DFT results

When the gas-phase ligand exchange PtCl2(CO)2 + Zn(C2H5)2 → Pt(C2H5)Cl(CO)2 + Zn(C2H5)Cl is calculated with transition-state theory with Eckart tunneling on PBE0-D3(BJ)//ωB97X-D3(BJ) (remark: not checked against measurements), the decadic logarithm of the reaction rate constant in cm³ per molecule per second at 100 °C in the high-pressure limit is -18.8, the decadic logarithm of the reaction rate constant in cm³ per molecule per second at 200 °C in the high-pressure limit is -18.2, the decadic logarithm of the reaction rate constant in cm³ per molecule per second at 300 °C in the high-pressure limit is -17.8 and the decadic logarithm of the reaction rate constant in cm³ per molecule per second at 400 °C in the high-pressure limit is -17.5.
We ran transition-state theory with Eckart tunneling on PBE0-D3(BJ)//ωB97X-D3(BJ) on the formation of SiH3 and HI from SiH3I and a free H atom via gas-phase abstraction and found that its decadic logarithm of the reaction rate constant in cm³ per molecule per second at 100 °C in the high-pressure limit is -11.6, its decadic logarithm of the reaction rate constant in cm³ per molecule per second at 200 °C in the high-pressure limit is -11.1, its decadic logarithm of the reaction rate constant in cm³ per molecule per second at 300 °C in the high-pressure limit is -10.9 and its decadic logarithm of the reaction rate constant in cm³ per molecule per second at 400 °C in the high-pressure limit is -10.6.
When the gas-phase ligand-exchange reaction SiHCl3 + AlH(CH3)2 → SiH2Cl2 + Al(CH3)2Cl is calculated with transition-state theory with Eckart tunneling on PBE0-D3(BJ)//ωB97X-D3(BJ) (remark: not checked against measurements; overstated, as the saddle lies below the reactants), the decadic logarithm of the reaction rate constant in cm³ per molecule per second at 100 °C in the high-pressure limit is -13.7, the decadic logarithm of the reaction rate constant in cm³ per molecule per second at 200 °C in the high-pressure limit is -13.9, the decadic logarithm of the reaction rate constant in cm³ per molecule per second at 300 °C in the high-pressure limit is -14.1 and the decadic logarithm of the reaction rate constant in cm³ per molecule per second at 400 °C in the high-pressure limit is -14.2.
We ran transition-state theory with Eckart tunneling on ωB97M-V//ωB97X-D3(BJ) (ωB97X-V for some structures) on the gas-phase reaction MoOF4 + B(OH)(OSiH3)2 → Mo(OB(OSiH3)2)(OH)F4 (second reactant: a molecular model of boron's hydroxyl; surface modeled: silica) (remark: not checked against measurements) and found that its decadic logarithm of the reaction rate constant in cm³ per molecule per second at 100 °C in the high-pressure limit is -31.2, its decadic logarithm of the reaction rate constant in cm³ per molecule per second at 200 °C in the high-pressure limit is -28.0, its decadic logarithm of the reaction rate constant in cm³ per molecule per second at 300 °C in the high-pressure limit is -25.8 and its decadic logarithm of the reaction rate constant in cm³ per molecule per second at 400 °C in the high-pressure limit is -24.2.
When the gas-phase oxidative addition RhCp + CH3OH → RhH(CH3O)Cp is calculated with transition-state theory with Eckart tunneling on PBE0-D3(BJ)//ωB97X-D3(BJ) (remark: the same calculation in ωB97M-V missed its lab check on rates; needs a change of spin, so may be far slower; may be far slower at low pressure), the log10 of the high-pressure-limit rate constant (cm³ molecule⁻¹ s⁻¹) for the singlet pathway at 100 °C is -15.5, the log10 of the high-pressure-limit rate constant (cm³ molecule⁻¹ s⁻¹) for the singlet pathway at 200 °C is -15.3, the log10 of the high-pressure-limit rate constant (cm³ molecule⁻¹ s⁻¹) for the singlet pathway at 300 °C is -15.2 and the log10 of the high-pressure-limit rate constant (cm³ molecule⁻¹ s⁻¹) for the singlet pathway at 400 °C is -15.1.
We ran transition-state theory with Eckart tunneling on CCSD(T)//ωB97X-D3(BJ) on the addition reaction VOCl3 + NH3 → V(NH2)(OH)Cl3 in the gas phase (remark: not checked against measurements; may be far slower at low pressure; its basis overbinds saddles with such heavy atoms, so the barrier is probably too low) and found that its decadic logarithm of the reaction rate constant in cm³ per molecule per second at 100 °C in the high-pressure limit is -38.7, its decadic logarithm of the reaction rate constant in cm³ per molecule per second at 200 °C in the high-pressure limit is -33.5, its decadic logarithm of the reaction rate constant in cm³ per molecule per second at 300 °C in the high-pressure limit is -30.0 and its decadic logarithm of the reaction rate constant in cm³ per molecule per second at 400 °C in the high-pressure limit is -27.5.
We ran transition-state theory with Eckart tunneling on ωB97M-V//ωB97X-D3(BJ) on the gas-phase oxidative addition Pt(CH3)2(cod) + Si2H6 → Pt(SiH3)2(CH3)2(cod) (cod: 1,5-cyclooctadiene) (remark: this method missed its lab check on rates; may be far slower at low pressure) and found that its decadic logarithm of the reaction rate constant in cm³ per molecule per second at 100 °C in the high-pressure limit is -25.9, its decadic logarithm of the reaction rate constant in cm³ per molecule per second at 200 °C in the high-pressure limit is -23.8, its decadic logarithm of the reaction rate constant in cm³ per molecule per second at 300 °C in the high-pressure limit is -22.3 and its decadic logarithm of the reaction rate constant in cm³ per molecule per second at 400 °C in the high-pressure limit is -21.3.
When the gas-phase silylation Rh(EtCp)(CO)2 + SiH4 → Rh(SiH3)(CO)2 + EtCpH (EtCpH: 1-ethylcyclopentadiene) is calculated with transition-state theory with Eckart tunneling on ωB97M-V//ωB97X-D3(BJ) (remark: not checked against measurements; part of the path wasn't followed, so the barrier may be higher), the decadic logarithm of the reaction rate constant in cm³ per molecule per second at 100 °C in the high-pressure limit is -33.1, the decadic logarithm of the reaction rate constant in cm³ per molecule per second at 200 °C in the high-pressure limit is -28.9, the decadic logarithm of the reaction rate constant in cm³ per molecule per second at 300 °C in the high-pressure limit is -26.1 and the decadic logarithm of the reaction rate constant in cm³ per molecule per second at 400 °C in the high-pressure limit is -24.1.
When the formation of RhH(NH2)Cl(PF3)2 from RhCl(PF3)2 and NH3 by gas-phase oxidative addition is calculated with transition-state theory with Eckart tunneling on PW6B95-D3(BJ)//ωB97X-D3(BJ) (remark: the same calculation in ωB97M-V missed its lab check on rates; may be far slower at low pressure; the pair may be trapped as a complex), the decadic logarithm of the reaction rate constant in cm³ per molecule per second at 100 °C in the high-pressure limit is -22.2, the decadic logarithm of the reaction rate constant in cm³ per molecule per second at 200 °C in the high-pressure limit is -20.4, the decadic logarithm of the reaction rate constant in cm³ per molecule per second at 300 °C in the high-pressure limit is -19.2 and the decadic logarithm of the reaction rate constant in cm³ per molecule per second at 400 °C in the high-pressure limit is -18.3.
We ran transition-state theory with Eckart tunneling on r²SCAN-D4//ωB97X-D3(BJ) on the gas-phase ligand-exchange reaction MoCl5 + SiH2I2 → MoCl4I + SiH2ClI (remark: not checked against measurements) and found that its decadic logarithm of the reaction rate constant in cm³ per molecule per second at 100 °C in the high-pressure limit is -24.7, its decadic logarithm of the reaction rate constant in cm³ per molecule per second at 200 °C in the high-pressure limit is -22.9, its decadic logarithm of the reaction rate constant in cm³ per molecule per second at 300 °C in the high-pressure limit is -21.6 and its decadic logarithm of the reaction rate constant in cm³ per molecule per second at 400 °C in the high-pressure limit is -20.7.
When the conversion of CuCl(g) and CH3(g) into Cu(g) and CH3Cl(g) via abstraction is calculated with transition-state theory with Eckart tunneling on ωB97M-V//ωB97X-D3(BJ) (remark: not checked against measurements; the pair may be trapped as a complex), the decadic logarithm of the reaction rate constant in cm³ per molecule per second at 100 °C in the high-pressure limit is -21.1, the decadic logarithm of the reaction rate constant in cm³ per molecule per second at 200 °C in the high-pressure limit is -19.3, the decadic logarithm of the reaction rate constant in cm³ per molecule per second at 300 °C in the high-pressure limit is -18.2 and the decadic logarithm of the reaction rate constant in cm³ per molecule per second at 400 °C in the high-pressure limit is -17.3.
We ran transition-state theory with Eckart tunneling on PW6B95-D3(BJ)//ωB97X-D3(BJ) on the gas-phase ligand exchange Ni(CH2CHCH2)Cp + AlH3 → NiH(CH2CHCH2) + AlH2Cp (remark: not checked against measurements; in ωB97M-V at 300 °C it's limited by the products' separation, so only an upper bound; overstated, as the saddle lies below the reactants) and found that its decadic logarithm of the reaction rate constant in cm³ per molecule per second at 100 °C in the high-pressure limit is -22.6, its decadic logarithm of the reaction rate constant in cm³ per molecule per second at 200 °C in the high-pressure limit is -19.3, its decadic logarithm of the reaction rate constant in cm³ per molecule per second at 300 °C in the high-pressure limit is -17.1 and its decadic logarithm of the reaction rate constant in cm³ per molecule per second at 400 °C in the high-pressure limit is -15.6.
We ran transition-state theory with Eckart tunneling on PW6B95-D3(BJ)//ωB97X-D3(BJ) on the gas-phase reaction MoH2Cp2 + SiH3NHSiH3 → MoH(N(SiH3)2)Cp2 + H2 (second reactant: a molecular model of an imide bridge; surface modeled: silicon nitride) (remark: not checked against measurements) and found that its decadic logarithm of the reaction rate constant in cm³ per molecule per second at 100 °C in the high-pressure limit is -45.0, its decadic logarithm of the reaction rate constant in cm³ per molecule per second at 200 °C in the high-pressure limit is -38.7, its decadic logarithm of the reaction rate constant in cm³ per molecule per second at 300 °C in the high-pressure limit is -34.5 and its decadic logarithm of the reaction rate constant in cm³ per molecule per second at 400 °C in the high-pressure limit is -31.5.
We ran transition-state theory with Eckart tunneling on r²SCAN-D4//ωB97X-D3(BJ) (ωB97X-V for some structures) on the homogeneous gas-phase silylation step WOCl4 + SiH4 → WO(SiH3)Cl3 + HCl (remark: not checked against measurements) and found that its decadic logarithm of the reaction rate constant in cm³ per molecule per second at 100 °C in the high-pressure limit is -30.1, its decadic logarithm of the reaction rate constant in cm³ per molecule per second at 200 °C in the high-pressure limit is -26.4, its decadic logarithm of the reaction rate constant in cm³ per molecule per second at 300 °C in the high-pressure limit is -24.0 and its decadic logarithm of the reaction rate constant in cm³ per molecule per second at 400 °C in the high-pressure limit is -22.2.
We ran transition-state theory with Eckart tunneling on PBE0-D3(BJ)//ωB97X-D3(BJ) on the gas-phase ligand exchange Mo(CH2CHCH2)Cp(CO)2 + AlH3 → MoHCp(CO)2 + AlH2(CH2CHCH2) (remark: not checked against measurements; one step's saddle wasn't found in DFT; the pair may be trapped as a complex) and found that its decadic logarithm of the reaction rate constant in cm³ per molecule per second at 100 °C in the high-pressure limit is -24.0, its decadic logarithm of the reaction rate constant in cm³ per molecule per second at 200 °C in the high-pressure limit is -20.4, its decadic logarithm of the reaction rate constant in cm³ per molecule per second at 300 °C in the high-pressure limit is -18.7 and its decadic logarithm of the reaction rate constant in cm³ per molecule per second at 400 °C in the high-pressure limit is -17.8.
We ran transition-state theory with Eckart tunneling on ωB97M-V//ωB97X-D3(BJ) on the gas-phase ligand-exchange reaction Si(CH3)4 + SiH2Cl2 → SiCl(CH3)3 + SiH2ClCH3 (remark: not checked against measurements) and found that its decadic logarithm of the reaction rate constant in cm³ per molecule per second at 100 °C in the high-pressure limit is -46.0, its decadic logarithm of the reaction rate constant in cm³ per molecule per second at 200 °C in the high-pressure limit is -39.5, its decadic logarithm of the reaction rate constant in cm³ per molecule per second at 300 °C in the high-pressure limit is -35.2 and its decadic logarithm of the reaction rate constant in cm³ per molecule per second at 400 °C in the high-pressure limit is -32.1.
When the protolytic elimination of HCl from TiCl4 + H2O2 to form Ti(OOH)Cl3 in the gas phase is calculated with transition-state theory with Eckart tunneling on PW6B95-D3(BJ)//ωB97X-D3(BJ) (remark: the same calculation in ωB97M-V missed its lab check on rates), the decadic logarithm of the reaction rate constant in cm³ per molecule per second at 100 °C in the high-pressure limit is -18.3, the decadic logarithm of the reaction rate constant in cm³ per molecule per second at 200 °C in the high-pressure limit is -17.4, the decadic logarithm of the reaction rate constant in cm³ per molecule per second at 300 °C in the high-pressure limit is -16.8 and the decadic logarithm of the reaction rate constant in cm³ per molecule per second at 400 °C in the high-pressure limit is -16.3.
We ran transition-state theory with Eckart tunneling on PW6B95-D3(BJ)//ωB97X-D3(BJ) on the gas-phase reaction between GeCl2 and SiH3 yielding GeCl and SiH3Cl by abstraction (remark: overstated, as the saddle lies below the reactants) and found that its decadic logarithm of the reaction rate constant in cm³ per molecule per second at 100 °C in the high-pressure limit is -9.4, its decadic logarithm of the reaction rate constant in cm³ per molecule per second at 200 °C in the high-pressure limit is -9.4, its decadic logarithm of the reaction rate constant in cm³ per molecule per second at 300 °C in the high-pressure limit is -9.8 and its decadic logarithm of the reaction rate constant in cm³ per molecule per second at 400 °C in the high-pressure limit is -10.2.
When the gas-phase silylation Ti(CH3)Cl3 + SiH4 → Ti(SiH3)Cl3 + CH4 is calculated with transition-state theory with Eckart tunneling on CCSD(T)//ωB97X-D3(BJ) (remark: not checked against measurements; its basis overbinds saddles with such heavy atoms, so the barrier is probably too low), the decadic logarithm of the reaction rate constant in cm³ per molecule per second at 100 °C in the high-pressure limit is -29.5, the decadic logarithm of the reaction rate constant in cm³ per molecule per second at 200 °C in the high-pressure limit is -26.1, the decadic logarithm of the reaction rate constant in cm³ per molecule per second at 300 °C in the high-pressure limit is -23.8 and the decadic logarithm of the reaction rate constant in cm³ per molecule per second at 400 °C in the high-pressure limit is -22.1.
We ran transition-state theory with Eckart tunneling on ωB97M-V//ωB97X-D3(BJ) on the gas-phase ligand-exchange reaction MoCl4 + Si2H6 → MoHCl3 + SiH3SiH2Cl (remark: not checked against measurements) and found that its decadic logarithm of the reaction rate constant in cm³ per molecule per second at 100 °C in the high-pressure limit is -26.9, its decadic logarithm of the reaction rate constant in cm³ per molecule per second at 200 °C in the high-pressure limit is -24.2, its decadic logarithm of the reaction rate constant in cm³ per molecule per second at 300 °C in the high-pressure limit is -22.4 and its decadic logarithm of the reaction rate constant in cm³ per molecule per second at 400 °C in the high-pressure limit is -21.1.
When the homogeneous gas-phase silylation step RhCl(PF3)2 + SiH2Cl2 → Rh(SiHCl2)(PF3)2 + HCl is calculated with transition-state theory with Eckart tunneling on PBE0-D3(BJ)//ωB97X-D3(BJ) (remark: not checked against measurements; overstated, as the saddle lies below the reactants), the decadic logarithm of the reaction rate constant in cm³ per molecule per second at 100 °C in the high-pressure limit is -13.4, the decadic logarithm of the reaction rate constant in cm³ per molecule per second at 200 °C in the high-pressure limit is -13.3, the decadic logarithm of the reaction rate constant in cm³ per molecule per second at 300 °C in the high-pressure limit is -13.5 and the decadic logarithm of the reaction rate constant in cm³ per molecule per second at 400 °C in the high-pressure limit is -13.7.
When the gas-phase ligand-exchange reaction TaF5 + SiCl4 → TaClF4 + SiCl3F is calculated with transition-state theory with Eckart tunneling on CCSD(T)//ωB97X-D3(BJ) (remark: not checked against measurements; its basis overbinds saddles with such heavy atoms, so the barrier is probably too low), the decadic logarithm of the reaction rate constant in cm³ per molecule per second at 100 °C in the high-pressure limit is -22.6, the decadic logarithm of the reaction rate constant in cm³ per molecule per second at 200 °C in the high-pressure limit is -20.9, the decadic logarithm of the reaction rate constant in cm³ per molecule per second at 300 °C in the high-pressure limit is -19.8 and the decadic logarithm of the reaction rate constant in cm³ per molecule per second at 400 °C in the high-pressure limit is -19.0.
When the gas-phase ligand exchange Rh(cod)Cp + Al(CH3)3 → Rh(CH3)(cod) + Al(CH3)2Cp (cod: 1,5-cyclooctadiene) is calculated with transition-state theory with Eckart tunneling on PW6B95-D3(BJ)//ωB97X-D3(BJ) (remark: not checked against measurements), the decadic logarithm of the reaction rate constant in cm³ per molecule per second at 100 °C in the high-pressure limit is -28.4, the decadic logarithm of the reaction rate constant in cm³ per molecule per second at 200 °C in the high-pressure limit is -24.1, the decadic logarithm of the reaction rate constant in cm³ per molecule per second at 300 °C in the high-pressure limit is -21.6 and the decadic logarithm of the reaction rate constant in cm³ per molecule per second at 400 °C in the high-pressure limit is -20.5.
We ran transition-state theory with Eckart tunneling on r²SCAN-D4//ωB97X-D3(BJ) on the gas-phase ligand-exchange reaction SiH2I2 + SiH3N(CH3)2 → SiHI2N(CH3)2 + SiH4 (remark: not checked against measurements; part of the path wasn't followed, so the barrier may be higher) and found that its decadic logarithm of the reaction rate constant in cm³ per molecule per second at 100 °C in the high-pressure limit is -26.0, its decadic logarithm of the reaction rate constant in cm³ per molecule per second at 200 °C in the high-pressure limit is -23.9, its decadic logarithm of the reaction rate constant in cm³ per molecule per second at 300 °C in the high-pressure limit is -22.5 and its decadic logarithm of the reaction rate constant in cm³ per molecule per second at 400 °C in the high-pressure limit is -21.5.
We ran transition-state theory with Eckart tunneling on ωB97M-V//ωB97X-D3(BJ) on the gas-phase reaction WF6 + cyclo[OSiH2OSiH2OSiH2] → W(OSiH2OSiH2OSiH2F)F5 (second reactant: a molecular model of a siloxane ring of three Si; surface modeled: silica) (remark: not checked against measurements; part of the path wasn't followed, so the barrier may be higher) and found that its decadic logarithm of the reaction rate constant in cm³ per molecule per second at 100 °C in the high-pressure limit is -24.8, its decadic logarithm of the reaction rate constant in cm³ per molecule per second at 200 °C in the high-pressure limit is -22.6, its decadic logarithm of the reaction rate constant in cm³ per molecule per second at 300 °C in the high-pressure limit is -21.2 and its decadic logarithm of the reaction rate constant in cm³ per molecule per second at 400 °C in the high-pressure limit is -20.1.
We ran transition-state theory with Eckart tunneling on ωB97M-V//ωB97X-D3(BJ) on the gas-phase ligand-exchange reaction SiH(CH3)3 + BH3 → SiH2(CH3)2 + BH2CH3 (remark: not checked against measurements) and found that its decadic logarithm of the reaction rate constant in cm³ per molecule per second at 100 °C in the high-pressure limit is -20.5, its decadic logarithm of the reaction rate constant in cm³ per molecule per second at 200 °C in the high-pressure limit is -19.1, its decadic logarithm of the reaction rate constant in cm³ per molecule per second at 300 °C in the high-pressure limit is -18.1 and its decadic logarithm of the reaction rate constant in cm³ per molecule per second at 400 °C in the high-pressure limit is -17.4.
When the gas-phase reaction Ru(EtCp)2 + Si(NH2)4 → Ru(NHSi(NH2)3)(EtCp) + EtCpH (second reactant: a molecular model of an amino group; surface modeled: silicon nitride; EtCpH: 1-ethylcyclopentadiene) is calculated with transition-state theory with Eckart tunneling on ωB97M-V//ωB97X-D3(BJ) (remark: not checked against measurements; another of the model's groups binds in the highest saddle, which may lie too low), the decadic logarithm of the reaction rate constant in cm³ per molecule per second at 100 °C in the high-pressure limit is -43.7, the decadic logarithm of the reaction rate constant in cm³ per molecule per second at 200 °C in the high-pressure limit is -37.8, the decadic logarithm of the reaction rate constant in cm³ per molecule per second at 300 °C in the high-pressure limit is -34.0 and the decadic logarithm of the reaction rate constant in cm³ per molecule per second at 400 °C in the high-pressure limit is -31.2.
We ran transition-state theory with Eckart tunneling on CCSD(T)//ωB97X-D3(BJ) on the protolytic elimination of HF from TaF5 + HCl to form TaClF4 in the gas phase (remark: the same calculation in ωB97M-V missed its lab check on rates; its basis overbinds saddles with such heavy atoms, so the barrier is probably too low) and found that its decadic logarithm of the reaction rate constant in cm³ per molecule per second at 100 °C in the high-pressure limit is -16.3, its decadic logarithm of the reaction rate constant in cm³ per molecule per second at 200 °C in the high-pressure limit is -15.6, its decadic logarithm of the reaction rate constant in cm³ per molecule per second at 300 °C in the high-pressure limit is -15.1 and its decadic logarithm of the reaction rate constant in cm³ per molecule per second at 400 °C in the high-pressure limit is -14.7.
When the gas-phase protolysis Si(CH3)3(N(CH3)2) + HCl → SiCl(CH3)2(N(CH3)2) + CH4 is calculated with transition-state theory with Eckart tunneling on ωB97M-V//ωB97X-D3(BJ) (remark: this method missed its lab check on rates), the decadic logarithm of the reaction rate constant in cm³ per molecule per second at 100 °C in the high-pressure limit is -31.7, the decadic logarithm of the reaction rate constant in cm³ per molecule per second at 200 °C in the high-pressure limit is -28.0, the decadic logarithm of the reaction rate constant in cm³ per molecule per second at 300 °C in the high-pressure limit is -25.5 and the decadic logarithm of the reaction rate constant in cm³ per molecule per second at 400 °C in the high-pressure limit is -23.8.
When the gas-phase abstraction SiH(CH3)3 + OH → Si(CH3)3 + H2O is calculated with transition-state theory with Eckart tunneling on PBE0-D3(BJ)//ωB97X-D3(BJ) (remark: overstated, as the saddle lies below the reactants), the decadic logarithm of the reaction rate constant in cm³ per molecule per second at 100 °C in the high-pressure limit is -10.4, the decadic logarithm of the reaction rate constant in cm³ per molecule per second at 200 °C in the high-pressure limit is -10.6, the decadic logarithm of the reaction rate constant in cm³ per molecule per second at 300 °C in the high-pressure limit is -10.7 and the decadic logarithm of the reaction rate constant in cm³ per molecule per second at 400 °C in the high-pressure limit is -10.7.
When the homogeneous gas-phase silylation step SiHCl3 + Si2H6 → SiH3SiHCl2 + SiH3Cl is calculated with transition-state theory with Eckart tunneling on PW6B95-D3(BJ)//ωB97X-D3(BJ) (remark: not checked against measurements), the decadic logarithm of the reaction rate constant in cm³ per molecule per second at 100 °C in the high-pressure limit is -46.1, the decadic logarithm of the reaction rate constant in cm³ per molecule per second at 200 °C in the high-pressure limit is -39.4, the decadic logarithm of the reaction rate constant in cm³ per molecule per second at 300 °C in the high-pressure limit is -35.0 and the decadic logarithm of the reaction rate constant in cm³ per molecule per second at 400 °C in the high-pressure limit is -31.9.
When the protolytic elimination of H2 from SiHCl3 + (CH3)3CNH2 to form SiCl3NHC(CH3)3 in the gas phase is calculated with transition-state theory with Eckart tunneling on ωB97M-V//ωB97X-D3(BJ) (remark: this method missed its lab check on rates), the decadic logarithm of the reaction rate constant in cm³ per molecule per second at 100 °C in the high-pressure limit is -34.5, the decadic logarithm of the reaction rate constant in cm³ per molecule per second at 200 °C in the high-pressure limit is -30.6, the decadic logarithm of the reaction rate constant in cm³ per molecule per second at 300 °C in the high-pressure limit is -28.0 and the decadic logarithm of the reaction rate constant in cm³ per molecule per second at 400 °C in the high-pressure limit is -26.1.